At the HSE06 on r²SCAN geometries level, a Ga atom (neighbours O at 1.84, 1.86 and 1.87 Å; H at 1.57 Å; nearest metal Zn at 3.14 Å; 1.57 Å from the defect) at an O vacancy holding one H (charge -1; as H on metal; the missing O was bonded to 2 In, 1 Ga and 1 Zn; nearest metals Zn at 2.1 Å, Ga at 2.2 Å, In at 2.6 Å, Ga at 3.2 Å and In at 3.2 Å) in low-density a-InGaZnO4 (ρ = 4.75 g/cm³) (remark: such values missed their lab check; a learned potential made the glass; it may ionize in a larger cell; metals trap two of the electrons, and in HSE06 such forms are almost never as stable as charge +1; includes a lasting rearrangement of the glass) shows a quadrupole coupling C_Q of ⁷¹Ga of -15.9 MHz and a field-gradient asymmetry η of 0.63.
At the LAK on r²SCAN geometries level, a Ga atom (bonded to 5 O; to 4 O without the defect; 3.42 Å from the defect) at an O vacancy (charge 0; the missing O was bonded to 3 Ga; nearest metals Ga at 1.2 Å, Ga at 1.9 Å, Ga at 2.5 Å, Ga at 3.3 Å and Ga at 3.4 Å) in Ga2O3 in the amorphous phase (remark: such values missed their lab check; a learned potential made the glass; includes a lasting rearrangement of the glass) shows a quadrupole coupling C_Q of ⁷¹Ga of -25.3 MHz.